Computed values

r²SCAN+rVV10 run on α-cristobalite SiO2(101) with 4.9 single silanols per nm², reaction Zn-O-H* + LaCp3 → Zn-O-La(C5H5)2* + CpH (next cycle's ligand exchange; following O-H* + ZnMe2 → O-ZnMe* + CH4 and then O-ZnMe* + H2O → O-Zn(OH)* + CH4; the grafted Zn is bonded to one O and one OH of the surface), 1.63 nm² cell (remark: other bonds change too) finished: ΔZPE (adsorbed reactants → transition state) = -0.15 eV, vibrational zero-point contribution to the saddle-point energy relative to the reactants at infinite separation = -0.09 eV, zero-point energy correction to the reaction energy (separated reactants to separated products) = 0.00 eV